DFT results

La4SnAsTe2 [P2/m] by r2SCAN+rVV10 -> optical absorption per unit volume of a small spherical particle in water between 400 and 700 nm 13 μm²/μm³, optical absorption per unit volume of a small spherical particle in water between 700 and 1350 nm 6.3 μm²/μm³
Nb-Pd-Cu compound Nb2PdCu [P4/mmm] by r2SCAN meta-GGA -> optical absorption per unit volume of a small spherical particle in water between 400 and 700 nm 16 μm²/μm³, optical absorption per unit volume of a small spherical particle in water between 700 and 1350 nm 3.7 μm²/μm³
La-Pt-Cu-Al compound La2PtCu3Al4 [P-4m2] by r2SCAN meta-GGA -> optical absorption per unit volume of a small spherical particle in water between 400 and 700 nm 24 μm²/μm³, optical absorption per unit volume of a small spherical particle in water between 700 and 1350 nm 5.7 μm²/μm³
Zr4C2Se [R-3m] by r2SCAN meta-GGA -> optical absorption per unit volume of a small spherical particle in water between 400 and 700 nm 15 μm²/μm³, optical absorption per unit volume of a small spherical particle in water between 700 and 1350 nm 5.2 μm²/μm³
lithium palladium antimonide Li2PdSb [F-43m] by r2SCAN meta-GGA -> optical absorption per unit volume of a small spherical particle in water between 400 and 700 nm 28 μm²/μm³, optical absorption per unit volume of a small spherical particle in water between 700 and 1350 nm 7.9 μm²/μm³
barium gold gallium antimonide Ba2Au3GaSb4 [P-4m2] by r2SCAN+rVV10 -> optical absorption per unit volume of a small spherical particle in water between 400 and 700 nm 16 μm²/μm³, optical absorption per unit volume of a small spherical particle in water between 700 and 1350 nm 5.7 μm²/μm³
barium copper arsenide Ba3Cu2As4 [C2/m] by r2SCAN+rVV10 -> optical absorption per unit volume of a small spherical particle in water between 400 and 700 nm 15 μm²/μm³, optical absorption per unit volume of a small spherical particle in water between 700 and 1350 nm 5.0 μm²/μm³
Ca-Cu compound CaCu2 [P6/mmm] by r2SCAN meta-GGA -> optical absorption per unit volume of a small spherical particle in water between 400 and 700 nm 24 μm²/μm³, optical absorption per unit volume of a small spherical particle in water between 700 and 1350 nm 8.9 μm²/μm³